First-principles data

Q: What does r2SCAN give for GaAlAs2 (P-4m2) with O on 1.56% of the As sites (3.4×10²⁰ cm⁻³) (ordered alloy, periodic array of neutral dopants, at the undoped r2SCAN lattice, a competing form, site symmetry m) (remark: not checked against measurements)?
A: The energy relative to the preferred form with site symmetry mm2 is -0.02 eV, the mean nearest-neighbour distance of oxygen is 2.439 Å, the shortest O nearest-neighbor distance is 1.746 Å, the largest distance from O to a nearest neighbor is 3.220 Å, the displacement Δr of O relative to the host lattice site is 0.81 Å and the net magnetic moment per dopant is 0.99 μ_B.